Computed values

Formula	Space group	Functional	Remark	Density of states within about 0.4 eV of the Fermi level [states/eV per atom]	Spin polarisation near the Fermi level [%]
SrYTiB2O7	R3	PBEsol	doubtful	0.246	89.74